Computed values

| Compound | Space group | System | Method | Remark | Result |
|---|---|---|---|---|---|
| cubic InNbF3 | Pm-3m | - | vdW-DF3-opt1 | doubtful: the cell is unstable against strain in DFT | elastic constant C11 146.2 GPa; elastic constant C12 68.19 GPa; elastic constant C44 -28.00 GPa |
| orthorhombic Ni2FeTa | Amm2 | - | GGA-PBEsol | - | volume 11.8 Å³/atom |
| hexagonal diamond tin | - | - | LDA | - | density of states within about 0.2 eV of the Fermi level 0.050 states/eV per atom |
| monoclinic SrRaSTe | Cm | - | PET-MAD-S 1.6 (machine-learned potential) | - | bulk modulus 39 GPa |
| trigonal ZnCoSr2O2Te2 | P3m1 | - | r²SCAN | - | volume 23.2 Å³/atom |
| RhPtAl2 | Fm-3m | - | r²SCAN | - | formation energy -1.06 eV/atom |
| cubic ZnBaNaSb | F-43m | with the lattice vectors of NaBaHgSb | HSE | doubtful | hole mass (harmonic mean over directions) 0.683 m_e |
| tetragonal NiFe2Mn | P4/mmm | -1.6% equibiaxial strain in (001) | GGA-PBEsol | doubtful | lattice constant a 2.403 Å; lattice constant c 7.146 Å; density 9.065 g/cm³; mean distance to the nearest neighbour 2.403 Å; shortest distance from Fe to its first shell of neighbours 2.403 Å; longest distance from Fe to its first shell of neighbours 2.481 Å |
| Ca3LaSe4 | Cmmm | - | GGA-PBEsol | - | density of states within about 0.2 eV of the Fermi level 0.260 states/eV per atom |
| monoclinic InAgCdMgS4 | Cm | +1.8% shear, axes [001] and [010] | HSEsol | - | calculated smallest direct gap 1.428 eV; median energy of the optical transitions 6.859 eV |
| orthorhombic Au2SrGeS4 | I222 | - | GGA-PBEsol | - | onset of strong absorption (10 per μm) 2.228 eV; reflectance at 589 nm 31.61 %; refractive index at 589 nm 3.552; extinction coefficient at 589 nm 0.230; refractive index at 193 nm 2.034; extinction coefficient at 193 nm 1.992 |
| WPt2Co | Cmcm | - | r²SCAN+rVV10 | doubtful | orbital moment of the most magnetic element 0.063 μB |
| Heusler AlCu2Ti | - | +2.4% biaxial (111) strain at constant perpendicular cell length | r²SCAN | - | density of states within about 0.2 eV of the Fermi level 0.420 states/eV per atom; mean Fermi velocity 5.105 10⁵ m/s; energy relative to the unstrained cell 16.07 meV/atom; mean in-plane stress, positive in tension 7.844 GPa |
| Al3B3Sb4As2 | P3m1 | -1.6% biaxial strain in the (0001) plane | HSE | - | calculated band gap 0.00 eV |
| Nb6GaGe | Pm-3 | - | GGA-PBEsol | - | density of states within about 0.2 eV of the Fermi level 1.373 states/eV per atom |
| InGaNAs | Pmm2 | - | LDA | - | calculated band gap 0.00 eV |
| tetragonal Pt5Cr | P4/mmm | +1% equibiaxial strain in (001) | WC | doubtful | largest spin moment on one atom 0.545 μB; magnetocrystalline anisotropy (positive for an easy axis) 0.025 meV/atom |
| Y4Ag4Se3STe4 | Pm | - | HSE | - | lattice constant a 7.973 Å; lattice constant b 4.591 Å; lattice constant c 12.06 Å; density 6.044 g/cm³; mean distance to the nearest neighbour 2.807 Å; β of the conventional cell 102.8 ° |
| orthorhombic Bi3In3Au | Fmm2 | with the lattice vectors of CuIn3Bi3 | HSE | - | density of states within about 0.2 eV of the Fermi level 0.377 states/eV per atom |
| monoclinic Sn3Ru7 | C2/m | - | HSE | - | calculated band gap 0.00 eV |
| tetragonal La5BaO8 | I-4 | - | GGA-PBEsol | doubtful: the cell is unstable against strain in DFT | elastic constant C11 129.8 GPa; elastic constant C12 100.9 GPa; elastic constant C13 89.46 GPa; elastic constant C33 200.5 GPa; elastic constant C44 30.45 GPa |
| Bi2OTe2 | P4/nmm | at 2 GPa | HSE12s | - | calculated smallest direct gap 1.038 eV |
| Ca2CdZnSe4 | Amm2 | - | BEEF-vdW | - | onset of strong absorption (10 per μm) 2.747 eV; reflectance at 589 nm 20.66 %; refractive index at 589 nm 2.648; extinction coefficient at 589 nm 0.204; refractive index at 193 nm 1.502; extinction coefficient at 193 nm 1.490 |
| monoclinic Mo3W | P2_1/m | - | r²SCAN | - | volume 16.1 Å³/atom |
| tetragonal Ir4MnLu2As3 | P-4m2 | with the lattice vectors of La2MnIr4As3 | MGGAC | - | magnetic moment 0.34 μB/atom |
| orthorhombic AuCs3Ge4 | Pmmn | -1% uniaxial strain parallel to [010] | GGA-PBEsol | doubtful | hole mass (harmonic mean over directions) 0.408 m_e |
| tetragonal Pd8Pt4ScZr3 | I4/mmm | - | GAM | - | volume 16.7 Å³/atom |
| CaPdGa2Ge | I4mm | - | r²SCAN+rVV10+SOC | - | formation energy -0.64 eV/atom |
| GeSiO4 | Cm | Cm order with 50% unlike pairs | AM05 | doubtful: it includes the strain energy of another functional's geometry | energy relative to the Cm order with 75% unlike pairs -0.866 meV/atom |
| tetragonal AlFeBi2O6 | P4/mmm | - | GGA-PBEsol | doubtful | volume 10.6 Å³/atom |
| marcasite iridium pernitride | - | - | HSE | doubtful: it includes the strain energy of another functional's geometry | formation energy 0.43 eV/atom |
| monoclinic Co7Nb2 | C2/m | +1.6% equibiaxial strain in (100) | MACE-MPA-0 (machine-learned potential) | - | volume 12.4 Å³/atom |